At the r2SCAN+rVV10 level, C14H12BrF3O2 [No. 4] shows an average electron effective mass of 7.10 m_0.

At the r2SCAN level, La3Si [No. 62] shows a magnetic moment per atom of 0.00 μB per atom.

According to r2SCAN, Li4MgPt2Al [No. 115] has an imaginary dielectric function ε_2 (interband only) at 0.5 eV of 111, an imaginary dielectric function ε_2 (interband only) at 0.75 eV of 68, an imaginary dielectric function ε_2 (interband only) at 1 eV of 38, an imaginary dielectric function ε_2 (interband only) at 1.25 eV of 29, an imaginary dielectric function ε_2 (interband only) at 1.5 eV of 17 and an imaginary dielectric function ε_2 (interband only) at 2 eV of 10.

At the r2SCAN level, Fr2TlF3 [No. 63] shows an energy separation between the two highest valence bands of 1.08 eV.